According to r²SCAN, the point defect C_La in A-lanthanum oxide (charge +1, on the O site with 4 La at 2.37 to 2.45 Å, atom: O with 1 C at 1.31 Å and 3 La at 2.68 to 2.98 Å, 1.3 Å from the defect) has an O Bader charge q (ground state) of -1.31 e and a Bader charge difference Δq of O (defective minus pristine crystal) of 0.05 e.

According to rev-vdW-DF2, the reaction CH3NCH* → CH2NCH* + H* on Si-terminated TaSi2(10-12) has a carbon-hydrogen distance in the activated complex (bond being broken) of 1.60 Å, a magnitude of the TS imaginary frequency with the slab atoms held fixed of 946 1/cm, a net QTAIM charge on the adsorbate in the transition state of -1.81 e and a zero-point energy contribution to the forward activation barrier of -0.18 eV.

According to r2SCAN-D4//PBE0-D3(BJ), the gas-phase reaction AlH2(CH3CH(CH3)O) → AlH3 + CH3C(CH3)O (remark: the same calculation in ωB97M-V missed its lab check on main-group barriers; the saddle lies below the separated products) has a transition-state enthalpy relative to reactants at 298 K, one step of 112.1 kJ mol⁻¹.

According to r2SCAN on r2SCAN+rVV10 geometries, an N atom (in C2H6N; bonded to 2 C, and to 2 Ir of the surface) of the adsorbed product of the step SiMe3* → SiMe2* + Me* (earlier: SiMe3(NMe2) dissociates at its bond to NMe2) on bare Ir(111) (coverage 0.98 per nm²) (remark: the product may have lower forms) has a ground-state QTAIM charge of N of -1.04 e, a net Bader charge of the core-ionized nitrogen atom, core-hole charge included of -1.09 e and a change in adsorbate Bader electron population from the ground state to the core-hole state (overestimates electron transfer) of 0.78.

At the RPBE//r2SCAN+rVV10 level, the etch step (*O)2Si(CH3)2 + H2O(g) → (*O)Si(CH3)2(OH) + *OH (H2O breaking the Si-O back bond) on amorphous SiO2 with a surface Si-CH3 density of 4.1 nm⁻² (fourfold-coordinated Si, initially 1.64/1.65 Å from its O neighbors and 1.84/1.85 Å from its C neighbors, 1.64 Å bond dissociates, 1.45 nm² simulation cell) (remark: r2SCAN+rVV10 missed its lab check on barriers; a higher saddle may lie on the way; may include the release of crowding strain; one patch of a glass that a learned potential made; one site of one small amorphous model) shows an activation energy from the adsorbed state of 1.48 eV, a transition-state energy minus the sum of the isolated reactant energies of 1.47 eV and a reverse barrier height of 1.85 eV.

At the HISS level, near-interfacial V_O in an amorphous Al2O3/InGaZnO4 bilayer, both layers amorphous (0.7 Å from interface 2 in a-InGaZnO4, coordinated by 1 Al, 1 Ga and 1 In, E_F at the a-InGaZnO4 VBM, chemical potential referenced to O2 molecules) (remark: one site in one model; not checked against measurements) shows a formation energy, charge state +1 of 2.71 eV and a formation energy, charge state 0 of 5.09 eV.

According to rev-vdW-DF2, CHCHCHCHC adsorbate on the silicon-terminated (111) face of TiSi2 in the C54 structure (remark: the surface itself rearranges) has a total net Bader charge summed over the adsorbate atoms of -2.32 e, a work function change upon adsorption at one adsorbate per 1.36 nm² of -0.24 eV and a highest harmonic vibrational frequency of the adsorbate of 3078 1/cm.

According to ωB97M-V//ωB97X-D3(BJ), the gas-phase dissociative electron attachment e⁻ + CHF2O → CHF2⁻ + O (parent molecule: difluoromethoxy radical) (remark: not checked against measurements) has a 0 K thermochemical threshold energy of 3.58 eV.

At the RPBE on rescaled r2SCAN geometries level, one additional Cl atom incorporated in an amorphous Ta4N5 matrix (in one cell, at the highest saddle of the easiest endless path, with nearby atoms Ta 2.36, N 2.38, N 2.43, N 2.52, N 2.52, Ta 2.58, Ta 2.63, Ta 2.99 Å away, without zero-point energy) (remark: not checked against measurements; a most stable site has a host atom moved to another place, and a lower one may have been missed; for H in metallic glasses such barriers are mostly above the measured ones; a learned potential made the glass) shows an activation barrier for diffusion of 3.53 eV.

At the r²SCAN level, an O atom (bonded to 1 In and 2 Ga; 3.01 Å from the defect) at interstitial H (charge -1; as a hydroxyl; nearest metals Ga at 2.2 Å, Ga at 2.3 Å, Ga at 2.6 Å, Zn at 2.7 Å and Ga at 2.8 Å) in amorphous InGaZnO4 cooled from the melt at 270 K/ps (remark: not checked against measurements; a learned potential made the glass; metals trap two of the electrons, and in HSE06 such forms are almost never as stable as charge +1; includes a lasting rearrangement of the glass; without the cell's charged background, about 0.2 eV higher per unit of positive charge; with the core hole its sign may differ) shows an initial-state O 1s core-level binding energy shift relative to the O average in the defect-free film of 0.14 eV and an initial-state ΔBE(O 1s) vs. the same atom without the defect of 0.12 eV.

According to PBEsol, Cu on Ag's site next to a vacancy of Ag in Ag (Fm-3m) (in the lowest form on its migration path) (remark: a rival form or path lies close; this method missed its lab check) has a triply degenerate eigenvalue of the elastic dipole tensor (> 0 for dilatation of the crystal) of -7.5 eV.

According to r2SCAN+rVV10, monoclinic (P21/c) HfO2 with Y on 12.5% of the cation sites and compensating vacancies on 3.12% of the O sites, with the dopants filling adjacent cation planes in turn, normal to the polar phase's a axis (stress-free, Hf28Y4O62 cell) has a short lattice constant of the pseudocubic cell of 5.145 Å, a median of the three pseudocubic lattice parameters of 5.189 Å and a longest pseudocubic lattice parameter of 5.307 Å.